Calculated properties

Calculations on the (100) surface plane of güggenite (Cu2MgO3) (4.0 Å thick film) with DFT-LDA (remark: doubtful: it includes the strain energy of another functional's geometry) yield a surface energy γ of 1.5 J/m2.
With GGA-PBE, we obtain for the (010) surface plane of O4TaY (P2_1/c, no. 14) (9.9 Å thick film) an ionization potential (IP) of 7.3 eV.
With vdW-DF, we obtain for CdMg9O12Zn2 (C2/m, no. 12) a directionally averaged hole effective mass (harmonic mean) of 1.127 m_0.
With AM05, we obtain for the (11-20) surface plane of Al2As5GaIn2 (R3m, no. 160) (4.1 Å thick film) a CBM depth below vacuum of 3.4 eV.
Calculations on the (110) surface plane of GeTe4Zr (Cmc2_1, no. 36) (3.9 Å thick film) with GGA-PBE yield an ionization potential (IP) of 5.0 eV.
Calculations on Ir substituting for Ru in LaRu4P12 (Im-3) (1 in 8) with SCAN yield an electronic density of states near the Fermi level (within about 0.4 eV) of 0.176 states/eV per atom.
With GGA-PBE, we obtain for a Sc_La center in LaO3Y (P-3m1, no. 164) (substitution level 1/6) a unit-cell edge length a of 3.776 Å, a c of 12.12 Å, an average bond length at the dopant site (7 nearest neighbors) of 2.517 Å and a relative variation of the volume per atom of -1.300 %.
With HSE06@PBE, we obtain for a neutral O vacancy (site 1 of 2) in In2GaAlO6 (R3) (40-atom cell) a computed largest spacing between adjacent energy levels near the Fermi level of 2.115 eV and a computed energy separation between the highest filled and lowest empty states of 2.115 eV.